DFT results

Formula; Space group; Case; Theory; Remark; Result; expt.
TlNbOBr₄; C2; two-dimensional crystal, thickness 1 layer; HSEsol; -; electron affinity (EA) 5.30 eV; -
MnRh2S4; I41/amd; Pd substituting for Rh, 1 in 8; LDA; doubtful: it includes the strain energy of another functional's geometry; ΔE_sub 0.89 eV; -
CaAg₂Cu₉; C2/m; neutral Ag on the Cu site (site 1 of 3), 36-atom supercell; r²SCAN+SOC; -; density of states within about 0.4 eV of the Fermi energy 0.313 states/eV per atom; -
rutile VO₂; -; vanadium-site Rh, 1 out of 8; PBEsol; -; ΔE_sub 4.28 eV; -
AcPtI; -; sheet; PBEsol; -; IP 4.77 eV; -
ScMn2Al5; I4/mmm; (100) surface, 3.9 Å film; PBEsol; -; total magnetic moment per atom 0.81 Bohr magnetons per atom; -
KSr₂RuO₅; Immm; (010) face, film thickness 9.1 Å; r²SCAN; not the ground state; total magnetic moment per atom 0.31 Bohr magnetons per atom; -
VMoAs4; Cm; -; BEEF-vdW; -; density of states within about 0.2 eV of the Fermi energy 0.539 states/eV per atom; -
Y₆NiSn₂; P6̄2m; neutral Y vacancy (14-fold site), 27-atom cell, chemical potentials of the pure elements; PBEsol; -; formation enthalpy 2.03 eV; -
V₈Sn; I4/mmm; (101) face, film thickness 11.5 Å; HISS; -; E_vac − EF 3.59 eV; -
Ga₄Al₂PAs₅; Pm; neutral Al vacancy (site 1 of 2), 24-atom supercell; PBEsol; -; "avg. 1NN radial relaxation around the defect (+ outward, − inward) -0.294 Å; largest displacement magnitude among host-lattice atoms 0.384 Å"; -
AgCu4; C2/m; (001) surface, 4.1 Å film; r²SCAN; -; E_vac − EF 4.31 eV; -
V₇Co₆; R3̄m; (101̄1) face, film thickness 11.9 Å; LDA; -; E_vac − EF 4.62 eV; -
Ni₆Ga₈Al; R3̄; Ga-site Zn (6-fold site), 1 out of 16; LDA; doubtful: it includes the strain energy of another functional's geometry; ΔE_sub 0.38 eV; -
MnCrIr₆; P6̄m2; -; r²SCAN; -; "νH 0.271; polycrystalline longitudinal elastic wave velocity vl 5.081 km s⁻¹; polycrystalline shear wave velocity 2.848 km s⁻¹; ΘD (elastic) 393.8 K"; -
Zr3CoNi2Al3; P-62m; (10-10) surface, 11.7 Å film; r²SCAN; -; "average nearest-neighbor distance 2.515 Å; vertical distance between the film's topmost and bottommost nuclei 10.29 Å; shortest interatomic distance 2.406 Å"; -
AuPS2; -; neutral S-on-P antisite in a sheet, 32-atom cell, from the pure elements; MS0; doubtful: it includes the strain energy of another functional's geometry; formation enthalpy 2.32 eV; -
CdInPSe; R3m; -; PBEsol; -; frequency of the lowest Γ-point optical mode (negative values denote imaginary frequencies) 41.41 cm⁻¹; -
cubic AlP; -; -; HSE06; -; "calculated largest Eg near the Fermi energy 2.356 eV; calculated highest occupied to lowest unoccupied eigenvalue gap 2.356 eV"; band gap 2.45 eV (300 K, indirect)
SrLaAgS₂Te; Cmcm; neutral Te vacancy, 36-atom supercell; HSE06; -; "calculated largest Eg near the Fermi energy 1.585 eV; calculated highest occupied to lowest unoccupied eigenvalue gap 1.585 eV"; -
SrRuCoAs₂; I4̄m2; neutral Ru on the Co site, 25-atom supercell; BEEF-vdW; -; density of states within about 0.4 eV of the Fermi energy 0.467 states/eV per atom; -
CaSnN2; R-3m; -; PBEsol; -; compression modulus 153 GPa; -
A15 Mo₃Ge; Pm3̄n; Ge-site Cu, 1 out of 8; OFR2; -; density of states within about 0.4 eV of the Fermi energy 0.484 states/eV per atom; -
V₆MoAl; Pm3̄; neutral Mo vacancy, 32-atom supercell; PBEsol; -; density of states within about 0.4 eV of the Fermi energy 1.184 states/eV per atom; -
Rh₂O₃; Pbcn; (010) face, film thickness 10.3 Å; PBEsol; -; surface energy per unit area 1.83 J m⁻²; -
Ba₂AgIn₂; C2/m; (010) face, film thickness 5.2 Å; HSE06; doubtful: it includes the strain energy of another functional's geometry; surface energy per unit area 0.52 J m⁻²; -
WMoCr; -; slab cut parallel to the (100) plane, thickness: approx. 9 Å, indexing: ordered cell, substitution: V for outermost Cr; PBEsol+DMFT; -; "maximum dynamically screened moment of a d shell in the paramagnetic state 0.445 μ_B; maximum instantaneous local moment of a d shell 1.958 μ_B; mass enhancement m*/m 1.206"; -
thortveitite-type Sc₂Ge₂O₇; C2/m; Ge-site Mn, 1 out of 6; PBEsol+U; -; "calculated largest Eg near the Fermi energy 1.329 eV; calculated highest occupied to lowest unoccupied eigenvalue gap 1.329 eV"; -
Ga2B4As3Sb3; P3m1; Be substituting for B (site 3 of 4), 1 in 12; r²SCAN; doubtful; ΔE_sub -0.12 eV; -
NbWSi₂C₄; P3m1; -; HSE06; -; calculated energy gap 0.00 eV; -
Nb3Ru4Ga; R-3m; Pd substituting for Ru (next to 3 Ga, 5 Nb and 6 Ru), 3.57% Pd; r²SCAN; -; density of states within about 0.4 eV of the Fermi energy 0.517 states/eV per atom; -
Al₈C₃N₄; R3̄m; C-site B (6-fold site), 1 out of 9; PET-MAD-S 1.6 (machine-learned potential); -; ΔE_sub 0.37 eV; -